Calculated properties

[transition-state theory on ωB97M-V//r²SCAN+rVV10] amorphous HfO2 with 6.7×10¹⁴ OH/cm², reaction O-H* + HfCp2Me2 → O-Hf(C5H5)Me2* + CpH (HfCp2Me2 = bis(cyclopentadienyl)dimethylhafnium) at a full inhibitor layer of butanethiol (bound by BuSH + OH* → C4H9S* + H2O; 3.3 per nm²), less one molecule per cell,, 1.19 nm² surface unit cell, gas-phase pressure of 10 Pa (remark: not checked against measurements; one patch of a glass that a learned potential made; with estimated vibrations): log10 of the net rate per site in s⁻¹, ignoring competing reactions (150 °C) = -7.3, log10 of the net rate per site in s⁻¹, ignoring competing reactions (250 °C) = -6.4, log10 of the net rate per site in s⁻¹, ignoring competing reactions (350 °C) = -5.8
[r²SCAN+rVV10] amorphous SiBCN with 8% H (modelled as Si28B24N54C8H10), reaction Si-C + H2O → Si-OH + H-C of one molecule with one Si-C bond, at one 1.93 Å bond picked for a low transition state, with the attacked Si bonded to 3 N and 1 C, and the leaving C to 2 B and 2 Si at angles of 95°, 112° and 129° to the bond (remark: the glass is a bond-switching model; other bonds change too; this glass's gap and easiest reactions may be those of defects; a higher saddle may lie on the way): zero-point correction to the transition-state energy (relative to the free gas and the empty glass) = 0.13 eV
[B2GP-PLYP-D3(BJ)//ωB97X-D3(BJ)] ionizing electron–B(NH2)2 collision producing B(NH2) + NH2⁺ + 2e in the gas phase (remark: not checked against measurements): thermochemical threshold energy at 0 K = 15.06 eV
[B2GP-PLYP-D3(BJ)//ωB97X-D3(BJ)] gaseous EtCp, name: ethylcyclopentadienyl radical: adiabatic electron affinity = 1.73 eV
[DFT (r2SCAN)] TiC (titanium carbide) (space group Fm-3m), cleavage along the (100) plane, interlayer spacing 2.16 Å at the cut, mixed Ti/C termination on both faces: rigid separation energy (at a rigid opening of 1.4 Å) = 3.112 J/m², rigid separation energy (at a rigid opening of 1.9 Å) = 3.497 J/m², rigid separation energy (at a rigid opening of 2.6 Å) = 3.714 J/m², rigid separation energy (at a rigid opening of 3.6 Å) = 3.804 J/m², rigid separation energy (rigidly separated, far apart) = 3.830 J/m²
[RPBE on rescaled PBEsol geometries] Ir (iridium) (space group Fm-3m), close-packed A-step edge (square microfacet) on the (111) face, one atomic layer in height, derived from (335) without reconstruction, steps separated by terraces of width 8.6 Å (remark: such dipoles came out smaller than the few measured ones): step dipole moment per period (positive if it lowers the work function) = 0.120 D
[transition-state theory on optB88-vdW//r²SCAN+rVV10] amorphous SiO2 with 4.1×10¹⁴ OH/cm², reaction O-[C3H9Si]* + InCp → O-In* + [C3H9Si]C5H5 (InCp = (cyclopentadienyl)indium) at a full inhibitor layer of (dimethylamino)trimethylsilane (bound by SiMe3(NMe2) + H* → SiC3H9* + C2H7N; 2.8 per nm²), 1.45 nm² surface unit cell, gas-phase pressure of 10 Pa (remark: not checked against measurements; one patch of a glass that a learned potential made; the slab has a lower form; with estimated vibrations): log10 of the net rate per site in s⁻¹, ignoring competing reactions (150 °C) = -21.1, log10 of the net rate per site in s⁻¹, ignoring competing reactions (250 °C) = -16.9, log10 of the net rate per site in s⁻¹, ignoring competing reactions (350 °C) = -14.0
[one-shot HSE06 on r²SCAN+rVV10 orbitals and geometries] unsupported ultrathin film of alpha-phase Al2O3 (corundum, R-3c) consisting of 6 cation layers parallel to (11-20), indexed using lattice constants 4.8 × 4.8 × 13.0 Å, double-sided O adsorption as peroxo species, +1 O per face per lateral cell of 36 Å² (remark: this method missed its lab check; the k-mesh can miss a band edge): ionisation energy (from the bulk band edge, mean of both faces) = 9.78 eV
[HISS] missing O atom with H added, near the boundary of amorphous Al2O3 on amorphous SiO2, 1.2 Å deep in a-Al2O3, measured from interface 1 (remark: one site in one model; not checked against measurements): binding energy (positive if bound) relative to a free H atom (charge +1 before and after) = 3.84 eV, binding energy (positive if bound) relative to a free H atom (charge 0 before and after) = 2.10 eV, binding energy (positive if bound) relative to a free H atom (Fermi level at the CBM of amorphous Al2O3) = 4.32 eV
[RPBE//r²SCAN+rVV10] H/InN(0001), with the reaction site excluded from the H coverage, reaction GaH(g) + NH2* → NH(GaH2)* (insertion in a surface bond) at a surface In atom, θ(H) = 3/4, H adsorbed on a neighbouring In atom, in-plane cell area 1.30 nm² (remark: not checked against measurements; a lower path may exist; the surface rearranged as it relaxed): activation barrier (from the adsorbed state) = 2.55 eV, transition-state energy (relative to the separated reactants) = 0.42 eV, reverse barrier = 1.40 eV
[hybrid DFT (HSE06)] interstitial oxygen in amorphous InGaZnO4 quenched at 3 K/ps, at a site where it rests at charge 0 as a peroxide ion, with O bonded to In at 2.19 Å, In at 2.22 Å, Zn at 2.26 Å, and O bonded to Ga at 2.10 Å, Zn at 2.11 Å (remark: a learned potential made the glass; not checked against measurements, and a related check on crystals missed; one site in one model): transition level above valence band (0/-2) = 1.67 eV
[r²SCAN+rVV10] Ge(110) surface with H termination, reaction SnCl4(g) + H* → SnCl3* + HCl(g) (exchange with a surface group; the two bonds swap partners) at a surface Ge atom, periodic surface cell, 1.36 nm²: Sn-Ge distance at the transition state (a bond that the reaction forms) = 2.83 Å, Cl-H distance at the transition state (a bond that the reaction forms) = 1.78 Å, Sn-Cl distance at the transition state (a bond that the reaction breaks) = 2.62 Å, Ge-H distance at the transition state (a bond that the reaction breaks) = 1.76 Å, lower bound on the transition state's imaginary frequency = 704 cm-1
[DFT (r2SCAN)] wurtzite zinc oxide (space group P6_3mc), N_i center, charge 0, Cs symmetry, atom: the defect's N, with 1 O and 2 Zn as neighbours: single-atom (Einstein) wavenumber (stiffest axis, with all other atoms held) = 843 cm-1, single-atom (Einstein) wavenumber (middle axis, with all other atoms held) = 654 cm-1, single-atom (Einstein) wavenumber (softest axis, with all other atoms held) = 231 cm-1
[hybrid DFT (HSE06)] cross-layer C_SV_S complex in suspended monolayer 2H-MoS2 (remark: not checked against measurements): binding energy (positive if they attract) (between neutral defects) = 1.32 eV
[HSE06 on r²SCAN geometries] amorphous In-Ga-Zn-O (In:Ga:Zn = 5:1:3), O atom (bonded to 2 Ga and 2 Zn; 3.91 Å from the defect) at an O vacancy (charge +2; the missing O was bonded to 1 Ga and 2 Zn; nearest metals Zn at 2.4 Å, Zn at 2.5 Å, Ga at 2.7 Å, In at 2.9 Å and Ga at 3.4 Å) (remark: such values missed their lab check; a learned potential made the glass): quadrupole coupling C_Q of ¹⁷O = 3.50 MHz
[transition-state theory on optB88-vdW//r²SCAN+rVV10] amorphous Ta2O5 with 4.7×10¹⁴ OH/cm², MoO2Cl2 adsorbed on a full inhibitor layer of bis(dimethylamino)dimethylsilane (bound by SiMe2(NMe2)2 + H* → SiC4H12N* + C2H7N; 3.1 per nm²), less one molecule per cell,, simulation cell cross-section 1.27 nm² (remark: not checked against measurements; a better pose may have been missed; one patch of a glass that a learned potential made; the slab has a lower form; with estimated vibrations): log10 of the rate constant of molecular desorption in s⁻¹ (250 °C) = 12.2